{"formula": "rhombohedral BaNiRh2", "sg": "R-3m", "xc": "DFT-r2SCAN", "DOS at EF [per eV per atom]": 0.78}
{"formula": "trigonal Rb3AgMo2O8", "sg": "P-3m1", "xc": "DFT-r2SCAN", "mean atomic volume [Å3/atom]": 18.4}
{"formula": "monoclinic Na2ZrSi4O11", "sg": "C2/c", "xc": "r²SCAN with spin–orbit coupling", "spin splitting of the valence band [meV]": 0.00, "linear spin-splitting coefficient for holes [eV Å]": 0.00, "energy separation of the spin-split conduction bands [meV]": 0.00, "conduction-band spin-splitting constant α [eV Å]": 0.00}
{"formula": "orthorhombic NbAuGaAl", "sg": "Pmmm", "xc": "DFT-r2SCAN", "4p orbital population per Ga atom (occupied states)": 2.2, "EF-referenced center of mass of the occupied Ga 4p partial DOS [eV]": -4.14, "3p orbital population per Al atom (occupied states)": 2.1, "EF-referenced center of mass of the occupied Al 3p partial DOS [eV]": -4.35}
{"formula": "cubic La12GeSi6", "sg": "Im-3", "xc": "DFT-r2SCAN", "interband contribution to ε2 at 3 eV": 12, "interband contribution to ε2 at 5 eV": 5.3}
{"formula": "monoclinic Ba6Te3SeBr2", "sg": "C2/m", "xc": "r²SCAN+rVV10", "mean atomic volume [Å3/atom]": 39.1}
{"formula": "Cu2ZnAl", "sg": "P4/mmm", "xc": "DFT-r2SCAN", "shortest Cu–Al distance [Å]": 2.54, "shortest Cu–Zn distance [Å]": 2.54}
{"formula": "MgPtF6", "sg": "R-3", "xc": "r²SCAN shifted to the HSE06 gap", "long-wavelength refractive index": 1.63, "electronic part of the relative permittivity (εel)": 2.65, "n at 589 nm": 1.65, "Δn (long-wavelength limit)": 0.012, "birefringence at a wavelength of 589 nm": 0.014, "Vd": 44}
{"formula": "InMo2O7F", "sg": "P2/c", "xc": "DFT-r2SCAN", "modulus of rigidity (G) [GPa]": 45.0, "elastic modulus [GPa]": 118, "Poisson's ratio (μ)": 0.31, "density ρ [g cm⁻³]": 4.88, "modulus of hydrostatic compression [GPa]": 102, "universal anisotropy index (5G_V/GR + KV/KR − 6)": 1.0}
{"formula": "monoclinic NaIn(IO3)4", "sg": "P21/c", "xc": "r²SCAN+rVV10", "5s orbital population per In atom (occupied states)": 0.5, "occupied In 5s band centre relative to the VBM [eV]": -5.65, "5p orbital population per In atom (occupied states)": 0.8, "occupied In 5p band centre relative to the VBM [eV]": -4.05, "5p orbital population per I atom (occupied states)": 2.2, "occupied I 5p band centre relative to the VBM [eV]": -5.04}
{"formula": "Ta2NiGe", "sg": "P-1", "xc": "DFT-r2SCAN", "4p orbital population per Ge atom (occupied states)": 3.1, "EF-referenced center of mass of the occupied Ge 4p partial DOS [eV]": -4.02}
{"formula": "monoclinic Li2Co3O6", "sg": "Cc", "xc": "r²SCAN+U", "mean atomic volume [Å3/atom]": 8.8}